Pd(111) surface under −2% strain at 60 °C / RPBE / d-band centre (ε_d) -1.80 eV / minimum exchange energy with the second layer 0.00 eV / energy of CO adsorption -1.58 eV
Ge:Ga ([Ga] = 10^20.1 cm⁻³) grown at 800 °C / VASP (PBEsol) (remark: an upper limit) / log10 of the compensating charge density in cm⁻³ 12
delafossite YCuO2 (space group R-3m) / r2SCAN meta-GGA / calculated band gap E_g 2.94 eV [experiment: YCuO2 (phase not stated): optical gap 3.5 eV]
CeOs2Si2 (space group I4/mmm) / r2SCAN meta-GGA / largest atom-resolved magnetic moment 0.80 μ_B / magnetization 0.13 T / abs((N_↑ − N_↓)/(N_↑ + N_↓)) at E_F 41 % / magnetic energy difference ΔE = E_other − E_FM (lowest-energy other order) 18 meV per magnetic atom